With PBE0-D3(BJ)//ωB97X-D3(BJ), we obtain for ion-pair production in the gas phase (e + CH₃Br → CH₃⁺ + Br⁻ + e) (remark: not checked against measurements) a thermochemical threshold energy at 0 K of 9.67 eV. Calculations on Si-site Ir in alpha-quartz SiO₂ in No. 154 (charge +2, spin 1/2, about C2 symmetry, nucleus: Ir with 4 O at 1.77 to 1.80 Å, part of the defect and with the most spin) with PBEsol on HSE06 geometries yield a net spin on the atom (in its Voronoi cell) of 0.432 electrons. Calculations on interstitial H near the interface of ZrO₂/SiO₂ on Si(001) (6.5 Å into the Si from interface 1, the upper (001) face of Si against SiO2, bonded to 2 Si at charge +1, bonded to 1 Si at charge -1) with HISS (remark: one site in one model; shallow levels aren't counted; its depth differs with its charge) yield a stable charge with the Fermi level at the VBM of Si of 1 e and a stable charge with the Fermi level at the CBM of Si of -1 e. Calculations on the gas-phase ion-pair formation e⁻ + AcOEt → OEt⁻ + CH3CO⁺ + e⁻ (parent molecule: ethyl acetate) with r²SCAN-D4//ωB97X-D3(BJ) (remark: not checked against measurements) yield a thermochemical threshold energy at 0 K of 9.54 eV.